DFT results

Experiment gives Al (α-Al, fcc, Fm-3m) a work function of 4.28 eV. At the DFT (PBEsol) level, the (557) facet of Al (aluminum) (space group Fm-3m) (non-reconstructed, misoriented from the (111) plane) (remark: not checked against measurements) shows a work function of 4.16 eV.
At the PBEsol on HSE06 geometries level, the Ga vacancy in α-gallium(III) nitride (charge 0, spin 3/2, about C3v symmetry, nucleus: Ga with 4 N at 1.92 to 1.95 Å, 1.92 Å from the atom with the most spin, mean of 3 alike) shows a ⁶⁹Ga nuclear quadrupole coupling eQV_zz/h of -7.58 MHz and a Voronoi spin population of the atom of 0.001 electrons.